First-principles data

## ZnZr2NiIn [Cmmm, No. 65], at p = 5 GPa
r2SCAN results
electronic DOS in a window of about ±0.2 eV centered on the Fermi energy: 0.525 states/eV per atom

## Cu3Au-type PdAu3
PBE results
electronic DOS in a window of about ±0.2 eV centered on the Fermi energy: 0.330 states/eV per atom
mean carrier speed at the Fermi energy: 8.172 10⁵ m/s
Hill shear modulus: 21.44 GPa
E_VRH: 61.36 GPa
elastic stiffness coefficient c11: 163.4 GPa
elastic stiffness coefficient c12: 140.2 GPa

## Ti3NiSi4 [Pm, No. 6], +1.5% uniaxial strain parallel to [001]
PBEsol results
electronic DOS in a window of about ±0.2 eV centered on the Fermi energy: 0.603 states/eV per atom

## InGaTe3 [C2/m, No. 12]
r2SCAN results
remark: doubtful
electronic DOS in a window of about ±0.2 eV centered on the Fermi energy: 0.126 states/eV per atom

## TlGaBi2 [P4/mmm, No. 123], at p = 3 GPa
LDA results
remark: doubtful
electronic DOS in a window of about ±0.2 eV centered on the Fermi energy: 0.437 states/eV per atom

## B2 AuZn [Pm-3m, No. 221]
PBE results
electronic DOS in a window of about ±0.2 eV centered on the Fermi energy: 0.238 states/eV per atom
mean carrier speed at the Fermi energy: 14.85 10⁵ m/s

## CoCu [R-3m, No. 166], -1.5% uniaxial strain parallel to [11-20]
LDA results
electronic DOS in a window of about ±0.2 eV centered on the Fermi energy: 1.057 states/eV per atom
mean carrier speed at the Fermi energy: 3.262 10⁵ m/s
spin polarization near E_F: -65.41 %
maximum local spin moment: 1.550 μB

## BiSbSe3 [R3m, No. 160], at p = 8 GPa
LDA results
electronic DOS in a window of about ±0.2 eV centered on the Fermi energy: 0.227 states/eV per atom

## Ag2ZnSnO4 [P-3m1, No. 164]
LDA results
electronic DOS in a window of about ±0.2 eV centered on the Fermi energy: 0.543 states/eV per atom

## TiHfGe2Si2 [C2], on the lattice of TiTaGe2Si2
rSCAN results
electronic DOS in a window of about ±0.2 eV centered on the Fermi energy: 0.312 states/eV per atom

## Ti2W3 [Fmmm, No. 69], -1.5% (010) biaxial strain
SCAN results
electronic DOS in a window of about ±0.2 eV centered on the Fermi energy: 1.033 states/eV per atom

## MnCoNi6 [P4/mmm]
LAK results
electronic DOS in a window of about ±0.2 eV centered on the Fermi energy: 0.777 states/eV per atom
spin polarization near E_F: -63.00 %
maximum local spin moment: 3.644 μB

## ordered Sn0.25Ge0.375Si0.375 [P3m1, No. 156]
r2SCAN results
remark: doubtful
electronic DOS in a window of about ±0.2 eV centered on the Fermi energy: 0.023 states/eV per atom

## Mo2CrN3 [P-6m2, No. 187]
LDA results
electronic DOS in a window of about ±0.2 eV centered on the Fermi energy: 0.623 states/eV per atom

## AgCu2Ge [Pm, No. 6]
RPBE results
electronic DOS in a window of about ±0.2 eV centered on the Fermi energy: 0.263 states/eV per atom

## TiTaNbC3 [I4mm, No. 107]
PBEsol results
electronic DOS in a window of about ±0.2 eV centered on the Fermi energy: 0.334 states/eV per atom

## NiRhCo2 [P3m1], on the lattice of RuRhCo2
PBEsol results
electronic DOS in a window of about ±0.2 eV centered on the Fermi energy: 1.157 states/eV per atom
mean carrier speed at the Fermi energy: 2.781 10⁵ m/s
spin polarization near E_F: -45.11 %
maximum local spin moment: 1.774 μB
intraband plasma frequency ω_p (isotropic average): 5.542 eV
basal-plane Drude plasma energy ħω_p: 6.013 eV

## Li3Ag3PAs [P3m1, No. 156]
PBEsol results
electronic DOS in a window of about ±0.2 eV centered on the Fermi energy: 0.049 states/eV per atom

## L12 PtFe3
PBE results
electronic DOS in a window of about ±0.2 eV centered on the Fermi energy: 1.122 states/eV per atom
mean carrier speed at the Fermi energy: 3.090 10⁵ m/s
spin polarization near E_F: -60.99 %
maximum local spin moment: 2.720 μB
experiment: ordered moment = 2.7 μB (ordered fcc, for Fe)

## PbSi2CGe2 [Imm2, No. 44], cell parameters taken from SnSi2CGe2
PBEsol results
electronic DOS in a window of about ±0.2 eV centered on the Fermi energy: 0.280 states/eV per atom

## MgSi2 [R-3m, No. 166]
r2SCAN results
electronic DOS in a window of about ±0.2 eV centered on the Fermi energy: 0.241 states/eV per atom
mean carrier speed at the Fermi energy: 7.760 10⁵ m/s

## B2CoNi [P4/mmm, No. 123]
PBE results
electronic DOS in a window of about ±0.2 eV centered on the Fermi energy: 0.454 states/eV per atom
mean carrier speed at the Fermi energy: 4.222 10⁵ m/s
spin polarization near E_F: 18.27 %
maximum local spin moment: 0.574 μB
intraband plasma frequency ω_p (isotropic average): 6.168 eV
basal-plane Drude plasma energy ħω_p: 6.506 eV

## SrAl2Ge2 [P-3m1]
PBE results
electronic DOS in a window of about ±0.2 eV centered on the Fermi energy: 0.115 states/eV per atom

## WMoN2 [P3m1]
vdW-DF-cx results
electronic DOS in a window of about ±0.2 eV centered on the Fermi energy: 0.329 states/eV per atom